Within transition-state theory on r2SCAN+rVV10 (no better than guessing on published processes), the initial uptake of SiH4 with no inhibitor on bare Ge(100) in the p(2×2) buckled-dimer reconstruction relative to OH-terminated amorphous SiO2 (4.1 groups/nm²) (P_prec = 10 Pa) (remark: this method missed its lab check on sticking probabilities; first steps on ideal surfaces, not a film's selectivity; one patch of a glass that a learned potential made; the limits are for a further step that takes 1 s or no time; the slab has a lower form; this approach missed its lab check on selectivity) is found to have a lower limit of log10 of the uptake rate on bare Ge over that on SiO2 (500 °C) of 5.5, a lower limit of log10 of the uptake rate on bare Ge over that on SiO2 (600 °C) of 3.6, a upper limit of log10 of the uptake rate on bare Ge over that on SiO2 (500 °C) of 7.0 and a upper limit of log10 of the uptake rate on bare Ge over that on SiO2 (600 °C) of 6.4.